Within optB88-vdW, monoclinic Mo$_4$Se$_3$Te$_5$ [Pm, #6] is found to have a calculated largest spacing between adjacent energy levels near the Fermi level of 0.815 eV and a calculated occupied-unoccupied gap of 0.815 eV.